Calculated properties

[SOGGA] Fe7Mn3 (space group P3m1), +2.25% shear strain between [0001] and [11-20]: density of electronic states g(E) within roughly 0.2 eV on either side of the Fermi level = 1.235 states/eV per atom
[revTPSS] CdSnBi2 (space group Pmmn): density of electronic states g(E) within roughly 0.2 eV on either side of the Fermi level = 0.500 states/eV per atom
[WC] MgV₄Co₅ (space group P4/mmm, No. 123): density of electronic states g(E) within roughly 0.2 eV on either side of the Fermi level = 0.934 states/eV per atom, spin polarisation in the vicinity of the Fermi level = 57.84 %, maximum site-projected spin moment = 1.350 Bohr magnetons
[MS-PBEl] Ti2InN (space group P63/mmc): density of electronic states g(E) within roughly 0.2 eV on either side of the Fermi level = 0.507 states/eV per atom
[OFR2] Pd3Ga (space group P63/mmc): density of electronic states g(E) within roughly 0.2 eV on either side of the Fermi level = 0.872 states/eV per atom
[PBEsol+SOC] ScAlSi₂ (space group P3̄m1, No. 164): density of electronic states g(E) within roughly 0.2 eV on either side of the Fermi level = 0.271 states/eV per atom
[DFT-r2SCAN] CoPtCuAl5 (space group P4mm): density of electronic states g(E) within roughly 0.2 eV on either side of the Fermi level = 0.323 states/eV per atom, spin polarisation in the vicinity of the Fermi level = 10.89 %, maximum site-projected spin moment = 0.845 Bohr magnetons
[HSE06+D3(BJ)] In2S2Te (space group R3m), -2.25% uniaxial strain along [0001]: density of electronic states g(E) within roughly 0.2 eV on either side of the Fermi level = 0.161 states/eV per atom
[SOGGA] Y2Co4Si3P (space group P4mm), spins alternating (100) planes: density of electronic states g(E) within roughly 0.2 eV on either side of the Fermi level = 0.657 states/eV per atom, maximum site-projected spin moment = 0.000 Bohr magnetons, energy relative to the ferromagnetically initialized state = 1.27 meV per Co atom
[TPSS] SnReMoS6 (space group P3m1): density of electronic states g(E) within roughly 0.2 eV on either side of the Fermi level = 0.441 states/eV per atom, spin polarisation in the vicinity of the Fermi level = 51.56 %, maximum site-projected spin moment = 0.685 Bohr magnetons
[r2SCAN+rVV10] RuNb3C2N2 (space group P3m1): density of electronic states g(E) within roughly 0.2 eV on either side of the Fermi level = 0.433 states/eV per atom
[DFT-r2SCAN] MoZrN₂ (space group P6̄m2, No. 187): density of electronic states g(E) within roughly 0.2 eV on either side of the Fermi level = 0.397 states/eV per atom
[LAK] 3R-calcium digermanide (space group R3̄m, No. 166): density of electronic states g(E) within roughly 0.2 eV on either side of the Fermi level = 0.130 states/eV per atom
[LDA (VWN)] Pd₃In₂ (space group P3̄m1, No. 164): density of electronic states g(E) within roughly 0.2 eV on either side of the Fermi level = 0.487 states/eV per atom
[DFT-PBEsol] MgTi₂N (space group C2/m, No. 12), lattice fixed to that of MgZr₂N: density of electronic states g(E) within roughly 0.2 eV on either side of the Fermi level = 0.827 states/eV per atom, average v_F = 2.514 10⁵ m/s
[DFT-r2SCAN] ScAuTe₂ (space group R3̄m, No. 166): density of electronic states g(E) within roughly 0.2 eV on either side of the Fermi level = 0.079 states/eV per atom